Computed values

We ran PET-MAD, on a structure that it relaxed and DFT didn't on the (10-10) surface of Pt2PbSn [P-6m2] and found that its C adsorption energy from a machine-learned potential (structure relaxed with the same potential) is 3.90 eV, its CH3 adsorption energy from relaxation with a machine-learned potential is 0.47 eV and its ΔE_ads(C) − ΔE_ads(CH3) (MLIP energies, MLIP-relaxed geometry) is 3.43 eV. We ran learned potential, on a structure that it relaxed and DFT didn't on the (1 0 1) face of orthorhombic YPtGa [Pnma] and found that its C adsorption energy from a machine-learned potential (structure relaxed with the same potential) is 2.22 eV, its O adsorption energy from a machine-learned potential (structure relaxed with the same potential) is -2.09 eV and its ΔE_ads(C*) − ΔE_ads(O*) (MLFF energies, MLFF-optimised structures) is 4.31 eV. When the (2 1 0) face of orthorhombic MoFeP [Pnma] is calculated with learned potential, on a structure that it relaxed and DFT didn't, the C adsorption energy from a machine-learned potential (structure relaxed with the same potential) is 2.02 eV, the O adsorption energy from a machine-learned potential (structure relaxed with the same potential) is -0.71 eV and the ΔE_ads(C*) − ΔE_ads(O*) (MLFF energies, MLFF-optimised structures) is 2.73 eV. We ran learned potential, on a structure that it relaxed and DFT didn't on the (10-10) face of CaCu5-type LaCu5 [P6/mmm] and found that its C adsorption energy from a machine-learned potential (structure relaxed with the same potential) is 2.52 eV. When the (1 1 2) face of tetragonal LaPd2GeP [P4/mmm] is calculated with learned potential, on a structure that it relaxed and DFT didn't, the C adsorption energy from a machine-learned potential (structure relaxed with the same potential) is 2.63 eV, the CH3 adsorption energy from relaxation with a machine-learned potential is 0.33 eV and the ΔE_ads(C) − ΔE_ads(CH3) (MLIP energies, MLIP-relaxed geometry) is 2.30 eV. We ran PET-MAD, on a structure that it relaxed and DFT didn't on the (1 0 0) face of monoclinic Mo2As3 [C2/m] and found that its C adsorption energy from a machine-learned potential (structure relaxed with the same potential) is 2.77 eV, its O adsorption energy from a machine-learned potential (structure relaxed with the same potential) is 0.58 eV and its ΔE_ads(C*) − ΔE_ads(O*) (MLFF energies, MLFF-optimised structures) is 2.19 eV. When the (001) surface of VCr2C2 [Cmcm] is calculated with learned potential, on a structure that it relaxed and DFT didn't, the C adsorption energy from a machine-learned potential (structure relaxed with the same potential) is 1.46 eV, the O adsorption energy from a machine-learned potential (structure relaxed with the same potential) is -1.82 eV and the ΔE_ads(C*) − ΔE_ads(O*) (MLFF energies, MLFF-optimised structures) is 3.27 eV. When the (0001) face of trigonal Ni3BiSb2Te [P3m1] is calculated with learned potential, on a structure that it relaxed and DFT didn't, the C adsorption energy from a machine-learned potential (structure relaxed with the same potential) is 4.37 eV, the CH3 adsorption energy from relaxation with a machine-learned potential is 1.21 eV and the ΔE_ads(C) − ΔE_ads(CH3) (MLIP energies, MLIP-relaxed geometry) is 3.16 eV. When the (001) surface of LaCo2Ge2 [I4/mmm] is calculated with PET-MAD, on a structure that it relaxed and DFT didn't, the C adsorption energy from a machine-learned potential (structure relaxed with the same potential) is 3.74 eV, the CH3 adsorption energy from relaxation with a machine-learned potential is 0.41 eV and the ΔE_ads(C) − ΔE_ads(CH3) (MLIP energies, MLIP-relaxed geometry) is 3.33 eV. We ran PET-MAD, on a structure that it relaxed and DFT didn't on the (1 0 1) face of orthorhombic Nd2NiGe3 [Imm2] and found that its C adsorption energy from a machine-learned potential (structure relaxed with the same potential) is 2.39 eV. When the (0 0 1) face of tetragonal Pt6Tl2P [I4/mmm] is calculated with PET-MAD, on a structure that it relaxed and DFT didn't, the C adsorption energy from a machine-learned potential (structure relaxed with the same potential) is 3.48 eV, the CH3 adsorption energy from relaxation with a machine-learned potential is 0.72 eV and the ΔE_ads(C) − ΔE_ads(CH3) (MLIP energies, MLIP-relaxed geometry) is 2.76 eV. We ran PET-MAD, on a structure that it relaxed and DFT didn't on the (0001) face of trigonal Rh2Cu [P-3m1] and found that its C adsorption energy from a machine-learned potential (structure relaxed with the same potential) is 3.65 eV, its CH3 adsorption energy from relaxation with a machine-learned potential is 0.52 eV and its ΔE_ads(C) − ΔE_ads(CH3) (MLIP energies, MLIP-relaxed geometry) is 3.13 eV. We ran learned potential, on a structure that it relaxed and DFT didn't on the (101) surface of orthorhombic TiNiSi [Pnma] and found that its C adsorption energy from a machine-learned potential (structure relaxed with the same potential) is 1.53 eV, its O adsorption energy from a machine-learned potential (structure relaxed with the same potential) is -2.22 eV and its ΔE_ads(C*) − ΔE_ads(O*) (MLFF energies, MLFF-optimised structures) is 3.75 eV. When the (2 1 0) face of orthorhombic MgPdPt [Pnma] is calculated with PET-MAD, on a structure that it relaxed and DFT didn't, the C adsorption energy from a machine-learned potential (structure relaxed with the same potential) is 2.12 eV. We ran PET-MAD, on a structure that it relaxed and DFT didn't on the (0 0 1) face of tetragonal ThInPo [P4/nmm] and found that its C adsorption energy from a machine-learned potential (structure relaxed with the same potential) is 3.31 eV, its CO adsorption energy from relaxation with a machine-learned potential is -0.39 eV and its ΔE_ads(C) − ΔE_ads(CO) (MLIP energies, MLIP-relaxed geometry) is 3.69 eV. When the (0 0 1) face of tetragonal Mn2Sb is calculated with PET-MAD, on a structure that it relaxed and DFT didn't, the C adsorption energy from a machine-learned potential (structure relaxed with the same potential) is 2.78 eV, the CO adsorption energy from relaxation with a machine-learned potential is -2.18 eV and the ΔE_ads(C) − ΔE_ads(CO) (MLIP energies, MLIP-relaxed geometry) is 4.96 eV. We ran learned potential, on a structure that it relaxed and DFT didn't on the (210) surface of LuIrGa [Pnma] and found that its C adsorption energy from a machine-learned potential (structure relaxed with the same potential) is 2.89 eV, its O adsorption energy from a machine-learned potential (structure relaxed with the same potential) is -1.03 eV and its ΔE_ads(C*) − ΔE_ads(O*) (MLFF energies, MLFF-optimised structures) is 3.92 eV.